First-principles data

AlF6Rh in R-3, uniaxially strained by +3% along [1-100], zero transverse strain; B3PW91; calculated smallest direct gap 4.410 eV